Simulation summary

Si-site Sc (Sc_Si) in silicon carbodiimide nitride (Aea2) was studied in DD-RSH-CAM, where its shortest Sc–N separation, defect charge -2 equals 2.10 angstrom and its scandium displacement from the lattice site in the -2 charge state equals 0.50 angstrom.